| Compound | Space group | System | Functional | Result |
|---|---|---|---|---|
| cubic perovskite CaNiH3 | - | - | SevenNet-l3i5 (machine-learned potential) | heat of formation -0.45 eV/atom |
| MoIrCuAl6 | I4mm, tetragonal | - | DFT (LDA) | volume per atom 16.5 A^3/atom |
| ordered PbZr0.5Hf0.5O3 | Pmm2, orthorhombic | biaxially strained by +2% in the (001) plane | HSE06@PBE | calculated E_gap 3.18 eV |
| W3Ag | Pm-3m, cubic | - | DFT (PBEsol) | heat of formation 0.50 eV/atom |
| LuAg2RuO4 | C2/m, monoclinic | - | SevenNet-0 (machine-learned potential) | G_Hill 28.25 GPa; VRH-averaged elastic modulus E 78.82 GPa; Poisson's ratio (Hill) 0.395; speed of sound (longitudinal, polycrystalline) 4.513 km s⁻¹; polycrystalline shear wave velocity 1.882 km s⁻¹; θ_D from the mean sound velocity 260.2 K |
| NaNiO2 | P21/c, monoclinic | - | DFT (PBEsol) | magnetization M 0.25 μ_B/atom |
| Fe3Co4Ni2Sn3 | P-3m1, trigonal | - | DFT (r2SCAN) | magnetization M 1.34 μ_B/atom |
| ZrNb3Si2Ge2 | Pmm2, orthorhombic | biaxially strained by +1.6% in the (001) plane | DFT (PBEsol) | DOS within ~0.2 eV of E_F 0.551 states/eV per atom; half-trace of the in-plane stress tensor (compression negative) 5.245 GPa |